First-principles data

amorphous In-Ga oxide (In:Ga = 1:5), Ga atom (with a share of the trapped electrons; neighbours O at 1.84, 1.90 and 1.91 Å; nearest metal Ga at 2.47 Å; 1.73 Å from the defect) at an O vacancy (charge 0; the missing O was bonded to 3 Ga; nearest metals Ga at 1.4 Å, Ga at 1.7 Å, Ga at 2.1 Å, Ga at 3.1 Å and Ga at 3.6 Å) / HSE06 on r2SCAN geometries (remark: such values missed their lab check; a learned potential made the glass; the sign means little, as η is near 1) / ⁷¹Ga C_Q: 21.5 MHz / asymmetry η$_Q$ of the quadrupole coupling tensor: 0.95
amorphous In-Ga-Zn oxide (In:Ga:Zn = 1:4:1), Ga atom (bonded to 6 O; to 5 O without the defect; 2.51 Å from the defect) at interstitial H (charge -1; as a hydroxyl; nearest metals Zn at 2.4 Å, Ga at 2.4 Å, Ga at 2.4 Å, Ga at 2.5 Å and Ga at 2.7 Å) / HSE06 on r2SCAN geometries (remark: such values missed their lab check; a learned potential made the glass; metals trap two of the electrons, and in HSE06 such forms are almost never as stable as charge +1; includes a lasting rearrangement of the glass) / ⁷¹Ga C_Q: -18.2 MHz
amorphous ternary oxide containing gallium and zinc in a mole ratio of 1 to 2, Ga atom (bonded to 4 O; 2.66 Å from the defect) at interstitial H (charge -1; as a hydroxyl; nearest metals Ga at 2.5 Å, Zn at 2.6 Å, Ga at 2.7 Å, Zn at 2.7 Å and Zn at 2.7 Å) / LAK on r2SCAN geometries (remark: such values missed their lab check; a learned potential made the glass; metals trap two of the electrons, and in HSE06 such forms are almost never as stable as charge +1; the sign means little, as η is near 1) / ⁷¹Ga C_Q: 13.3 MHz
amorphous Ga-Zn oxide (Ga:Zn = 5:1), Ga atom (bonded to 4 O; to 5 O without the defect; 2.33 Å from the defect) at an O vacancy (charge +2; the missing O was bonded to 3 Ga; nearest metals Ga at 2.2 Å, Ga at 2.3 Å, Ga at 2.4 Å, Ga at 2.9 Å and Ga at 3.3 Å) / r2SCAN (remark: such values missed their lab check; a learned potential made the glass) / ⁷¹Ga C_Q: 12.3 MHz / asymmetry η$_Q$ of the quadrupole coupling tensor: 0.41
amorphous oxide with a metal composition of In:Ga:Zn = 2:3:1, Ga atom (bonded to 4 O; 3.83 Å from the defect) at an O vacancy holding two H (charge +2; as one H on metal and a hydroxyl; the missing O was bonded to 2 In and 2 Ga; nearest metals Ga at 1.9 Å, Ga at 2.4 Å, In at 2.5 Å, In at 3.0 Å and In at 3.4 Å) / LAK on r2SCAN geometries (remark: such values missed their lab check; a learned potential made the glass) / ⁷¹Ga C_Q: -19.9 MHz
amorphous ternary oxide containing gallium and zinc in a mole ratio of 2 to 1, Ga atom (bonded to 4 O at 1.81 to 1.90 Å) (the higher in coupling of 2 such), defect-free, quenched sample 4 / r2SCAN with semicore states (remark: such values missed their lab check; a learned potential made the glass) / ⁷¹Ga C_Q: -13.4 MHz
amorphous In-Ga oxide (In:Ga = 2:1), Ga atom (bonded to 5 O; 3.65 Å from the defect) at interstitial H (charge +1; as a hydroxyl; nearest metals In at 2.6 Å, In at 2.8 Å, In at 2.8 Å, Ga at 3.3 Å and In at 3.6 Å) / LAK on r2SCAN geometries (remark: such values missed their lab check; a learned potential made the glass) / ⁷¹Ga C_Q: -17.0 MHz
amorphous ternary oxide containing gallium and zinc in a mole ratio of 1 to 1, Ga atom (bonded to 4 O at 1.79 to 1.88 Å), defect-free, quenched sample 6 / LAK on r2SCAN geometries (remark: such values missed their lab check; a learned potential made the glass) / ⁷¹Ga C_Q: -19.7 MHz
amorphous Ga$_2$O$_3$ (a-Ga$_2$O$_3$), Ga atom (bonded to 5 O at 1.84 to 2.04 Å), defect-free, quenched sample 8 / r2SCAN with semicore states (remark: such values missed their lab check; a learned potential made the glass) / ⁷¹Ga C_Q: 24.6 MHz
amorphous oxide with a metal composition of In:Ga:Zn = 3:2:1, Ga atom (bonded to 5 O; 3.54 Å from the defect) at an O vacancy (charge 0; the missing O was bonded to 1 In and 2 Ga; nearest metals Ga at 1.5 Å, In at 1.9 Å, Ga at 2.2 Å, Ga at 3.4 Å and Ga at 3.5 Å) / HSE06 on r2SCAN geometries (remark: such values missed their lab check; a learned potential made the glass) / ⁷¹Ga C_Q: 12.6 MHz
amorphous oxide with a metal composition of In:Ga:Zn = 2:1:2, Ga atom (bonded to 4 O; to 5 O without the defect; 3.35 Å from the defect) at an O vacancy with one H 3.2 Å away (charge -1; as H on metal; the missing O was bonded to 1 In, 1 Ga and 2 Zn; the metals nearest to the vacant site are Ga at 1.5 Å, In at 1.9 Å, Zn at 2.2 Å, In at 3.0 Å and In at 3.6 Å) / r2SCAN (remark: such values missed their lab check; a learned potential made the glass; metals trap two of the electrons, and in HSE06 such forms are almost never as stable as charge +1) / ⁷¹Ga C_Q: -20.4 MHz / asymmetry η$_Q$ of the quadrupole coupling tensor: 0.43
amorphous ternary oxide containing indium and gallium in a mole ratio of 1 to 2, Ga atom (bonded to 4 O at 1.81 to 1.92 Å) (the lower in coupling of 2 such), defect-free, quenched sample 6 / LAK on r2SCAN geometries (remark: such values missed their lab check; a learned potential made the glass) / ⁷¹Ga C_Q: 19.7 MHz